DFT results

C2H5 adsorbed on Mo(110) with an I precoverage of 5.3 nm⁻², slab cell with a surface area of 1.12 nm² by rev-vdW-DF2 (remark: this method missed its lab check on clean surfaces) => ΔEf [CH4(g)/H2(g) reference] 1.23 eV, adsorption energy penalty vs. the clean surface (positive = weaker binding) 0.83 eV
w-aluminum nitride, B–vacancy defect pair (B_Al–Va_N), total spin moment of 0 μB in the +3 charge state and 1 μB in the +2 charge state by DD-r2SCAN + one-dimensional multiphonon theory with HSE06 coupling (remark: the repulsion is overstated; such values missed their lab check badly, and real capture can be far faster) => direct multiphonon hole capture cross-section at 300 K, charge state +2 5.3e-22 cm²
beta-silicon nitride (P63/m, #176), O–vacancy defect pair (O_N–Va_N), first N site 3-coordinate by Si, mean 1.73 Å, second N site 3-coordinate by Si, mean 1.74 Å, spin-only moments 0 μB (charge +2) and 1 μB (charge +1), charge +2 in a higher-lying local minimum by HISS (remark: one charge is never the lowest (negative U); the pair isn't bound at some charges; such barriers missed their lab check, and real ones can be far lower) => Marcus barrier for conduction-band electron capture by the +2 charge state 0.90 eV, classical barrier for hole capture at charge state +1 (configuration-coordinate diagram) 0.20 eV, ΔEb for h⁺ capture (Marcus), initial charge state +1 0.04 eV
silicon-I, Ga–Se defect pair (Ga_Si–Se_Si), charge 0, spin 1/2, about C3v symmetry, nucleus: Si with 4 Si at 2.35 to 2.36 Å, 3.86 Å from the atom with the most spin, mean of 3 alike by r2SCAN on HSE06 geometries (remark: probably depends on the cell's size) => N↑ − N↓ in the atom's Voronoi cell 0.009 electrons